Computed values

| Formula | System | Theory | Closest bonding distance of adsorbate N to surface Ru [Å] |
|---|---|---|---|
| N2H4 adsorbed on Ru(0001), with a full layer of H in fcc hollows | coverage 0.99 per nm², intact | rev-vdW-DF2 | 2.37 |